Computed values

Calculations on Pd migration by the interstitial mechanism in CuAu-I ordered InGaAs2 [P-4m2] (an ordered alloy, path: the lowest for long-range travel within one plane, charge 0) with DFT-PBEsol (remark: a rival form or path lies close; not checked against measurements) yield a migration volume (positive if pressure raises the barrier) of 4.0 Å^3, a rate of change of the diffusion barrier with equibiaxial tensile strain in the (001) plane of -3 meV/% and a dE_m/dε under uniaxial stress along tetragonal [100], ε > 0 tensile of -1 meV/%. With RPBE, we obtain for In migration by the vacancy mechanism in Pt [Fm-3m] (path: the lowest for long-range travel, on Pt's site, paired with a vacancy of Pt) (remark: the same calculation in PBEsol missed its lab check) a migration volume (positive if pressure raises the barrier) of 2.8 Å^3, a dE_m/dε for in-plane biaxial strain, (111) plane (ε > 0 in tension, min. over orientations) of -59 meV/%, a strain derivative of the migration barrier for biaxial strain in the (111) plane (tensile positive), maximum over orientations of -1 meV/%, a min. dE_m/dε over orientations (uniaxial stress ∥ [100], tensile ε > 0) of -87 meV/% and a maximum strain derivative of the migration barrier over orientations, uniaxial stress along [100] (tensile strain positive) of 45 meV/%.